HSE06 hybrid DFT gives Sr$_2$ZnAs$_2$ in Pmmn, orthorhombic a theoretical min. direct gap of 0.79 eV.
HSE06 hybrid DFT gives Cs$_5$SeI$_3$ in P4/mmm, tetragonal a theoretical min. direct gap of 1.44 eV.